Computed values

monoclinic HfO2 in P21/c, interstitial Ir, net spin 1 μB at charge 0 and 0 μB at charge -1, in a metastable form at charge 0 / hybrid DFT (HSE06) (remark: one charge is never the lowest (negative U); such energies were too low in their lab check) / vertical emission energy if radiative (electron capture at charge 0): 1.20 eV / vertical photoionization energy (electron release from charge -1): 3.35 eV